Computed values

a-InGaZnO4 (low density, 4.75 g/cc), O atom (neighbours Ga at 1.83 Å (which has 4 O), In at 2.14 Å (6 O), In at 2.14 Å (5 O)), pristine, quenched model 2, 1 eV broadening, energies calibrated against the measured ZnO peak / r²SCAN with half a core hole (remark: not checked against measurements; a learned potential made the glass) / O K-edge absorption intensity at the top of peak 1 of 3 (as a cross section): 1.05 Mb / O K-edge absorption cross section at the 2nd of 3 peaks: 0.90 Mb / O K-edge absorption cross section at the 3rd of 3 peaks: 0.71 Mb